{"compound": "F-43m InP(100) on I-42d CuAlTe2(001), fit 2", "method": "r2SCAN+rVV10 with HSE06 band edges", "remark": "not checked against measurements", "valence offset (film less substrate) [eV]": -0.71, "conduction offset (film less substrate) [eV]": -1.44}
{"compound": "I-42d CuInS2(101) on I-42d CuAlSe2(101), fit 3", "method": "r2SCAN+rVV10 with HSE06 band edges", "remark": "this method missed its lab check", "valence offset (film less substrate) [eV]": 0.33, "conduction offset (film less substrate) [eV]": -0.79}
{"compound": "film of Al2O3(0001) [R-3c] on CdS(111)A [F-43m]", "method": "r2SCAN+rVV10 with HSE06 band edges", "valence offset (film less substrate) [eV]": -1.37, "conduction offset (film less substrate) [eV]": 4.71}
{"compound": "P21/m HfSe3(001) on P63mc AlN(11-20)", "method": "r2SCAN+rVV10 with HSE06 band edges", "valence offset (film less substrate) [eV]": 0.54, "conduction offset (film less substrate) [eV]": -4.28}